compound & system & theory & remark & ⁷¹Ga C_Q [MHz] \\
\hline
non-crystalline Ga-Zn oxide of metal composition Ga:Zn = 5:1 & Ga atom (bonded to 4 O at 1.82 to 1.89 Å), defect-free, quenched sample 3 & LAK on r2SCAN geometries & such values missed their lab check; a learned potential made the glass & -16.6 \\